bixbyite In2O3 (Ia-3), Na on In's site, C2-symmetric In site, charge -2 by DFT-HSE06 -> radial distance R of the 2 nearest O atoms from Na 2.25 angstrom, spring constant along the Na–O axis for each of the 2 nearest O atoms 2.1 eV/Å², interatomic distance r(Na–O) to the 3rd through 4th closest O atoms 2.38 angstrom, spring constant for stretching between sodium and the 3rd to 4th closest oxygen atoms 0.8 eV/Å², sodium–oxygen separation for the 5th to 6th closest neighbouring oxygen atoms 2.40 angstrom, radial spring constant between sodium and the 5th to 6th closest oxygen atoms 0.6 eV/Å²